DFT results

formula	space group	functional	computed energy gap [eV]
K2NpSnSe4	P2/m	HSE06	1.0
rhombohedral Na6OsO6	R-3, No. 148	HSE06	1.5